Computed values

r2SCAN run on BaRhIr2Ga4 (R-3m) finished: number of 5p electrons per barium atom in filled states = 5.9, barycentre of the filled part of the Ba 5p band referenced to the Fermi energy = -13.59 eV, number of 4d electrons per rhodium atom in filled states = 8.4, barycentre of the filled part of the Rh 4d band referenced to the Fermi energy = -2.86 eV, number of 5d electrons per iridium atom in filled states = 8.1, barycentre of the filled part of the Ir 5d band referenced to the Fermi energy = -2.70 eV
r2SCAN run on IrPtZn2 (P4/mmm) finished: number of 5d electrons per iridium atom in filled states = 8.5, barycentre of the filled part of the Ir 5d band referenced to the Fermi energy = -2.28 eV, number of 5d electrons per platinum atom in filled states = 9.3, barycentre of the filled part of the Pt 5d band referenced to the Fermi energy = -3.23 eV, number of 3d electrons per zinc atom in filled states = 10, barycentre of the filled part of the Zn 3d band referenced to the Fermi energy = -7.00 eV